Simulation summary

Formula  Case  Functional  Remark  Result
C vacancy (V_C) near the SiO2/4H-SiC(1-100) interface  distance to interface 2: 2.1 Å, within 4H-SiC, site coordination: 4 Si  TASK  one site in one model; the same calculation in HSE06 missed its lab check  effective correlation energy U_eff at charge state -1 0.14 eV
Si on Hf's site near the interface of amorphous HfO2 on amorphous SiO2  0.3 Å into the amorphous HfO2 from interface 2, at a site bonded to 7 O  r2SCAN  one site in one model; involves a charge at which the stack's own anions bond to each other; not converged with the cell's size; the same calculation in HSE06 missed its lab check  effective correlation energy U_eff at charge state +1 -0.57 eV
O on As's site near the interface of Al2O3 on As-terminated In0.5Ga0.5As(001)  9.4 Å into the In0.5Ga0.5As from interface 2, the lower As-terminated (001) face of In0.5Ga0.5As against Al2O3, at a site bonded to 2 Ga + 2 In  TASK  one site in one model; the same calculation in HSE06 missed its lab check  effective correlation energy U_eff at charge state 0 -0.39 eV
N on Si's site near the interface of pseudomorphic Si0.75Ge0.25 on Si(001)  3.1 Å from the interface 1 plane, in Si0.75Ge0.25, coordinated to 4 Si  TASK  one site in one model; the same calculation in HSE06 missed its lab check  effective correlation energy U_eff at charge state 0 0.67 eV
interstitial O near the interface of SiO2 on the polar faces of Al0.25Ga0.75N  0.3 Å into the amorphous SiO2 from interface 2, the N face, (000-1), of Al0.25Ga0.75N against SiO2, bonded to 1 Ga + 1 O + 1 Si at charge +2, bonded to 1 Ga + 1 Si at charge -2  HISS  one site in one model; the defect moves or rebonds away from this site; the same calculation in HSE06 missed its lab check  effective correlation energy U_eff at charge state +1 0.22 eV
O_i near the interfaces of the HfO2/SiO2/Si(110) stack  defect 0.7 Å deep in amorphous SiO2 from its interface (no. 1) with the top surface of (110)-oriented Si, bonding to 2 Si at net charge 0 and 2 Si at -2  HISS  one site in one model; its rebonding leaves an atom further out short of a bond; the defect moves or rebonds away from this site; its depth differs with its charge; the same calculation in HSE06 missed its lab check  effective correlation energy U_eff at charge state -1 -3.27 eV
interstitial O at the interface between SiO2 and Si0.5Ge0.5(001) strained to the Si lattice  d = 0.1 Å from interface 1 into Si0.5Ge0.5, q = 0: 2 Si neighbours, q = -2: 2 Si neighbours  r2SCAN  one site in one model; its rebonding leaves an atom further out short of a bond; the same calculation in HSE06 missed its lab check  effective correlation energy U_eff at charge state -1 -2.57 eV
interstitial H near the interface of pseudomorphic In0.5Ga0.5P on GaAs(001)  4.2 Å into the GaAs from interface 1, bonded to 1 As + 1 Ga at charge +1, bonded to 1 Ga at charge -1  HISS  one site in one model; the same calculation in HSE06 missed its lab check  effective correlation energy U_eff at charge state 0 -0.74 eV
near-interfacial O_i defect in an a-HfO2/a-InGaZnO4 stack  3.2 Å into the amorphous HfO2 from interface 2, bonded to 1 Hf + 1 O at charge +2, bonded to 1 Ga + 2 In + 1 Zn at charge -2  HISS  one site in one model; the defect moves or rebonds away from this site; its depth differs with its charge; the same calculation in HSE06 missed its lab check  effective correlation energy U_eff at charge state 0 2.42 eV
H interstitial near the SiO2–Ge(001) interface  7.2 Å from interface 2 into the Ge, q = +1: bonded to 2 Ge, q = -1: bonded to 1 Ge  HSE06  one site in one model; this method missed its lab check  effective correlation energy U_eff at charge state 0 -0.20 eV
interstitial O near the interface of amorphous Al2O3 on amorphous InGaZnO4  1.5 Å into the amorphous InGaZnO4 from interface 2, bonded to 1 In + 2 O at charge +2, bonded to 1 Al + 1 Ga + 1 In + 1 Zn at charge -2  HSE06  one site in one model; its depth differs with its charge; this method missed its lab check  effective correlation energy U_eff at charge state 0 0.39 eV
interstitial-type Si defect near the boundary of a SiO2 layer on Si3N4  position 6.6 Å into a-Si3N4 from interface 2, 4 N nearest neighbours at charge +4, 1 H + 2 N + 1 Si nearest neighbours at charge -2  HISS  one site in one model; includes a wider rearrangement of the stack; the defect moves or rebonds away from this site; not converged with the cell's size; its depth differs with its charge; the same calculation in HSE06 missed its lab check  effective correlation energy U_eff at charge state -1 -0.52 eV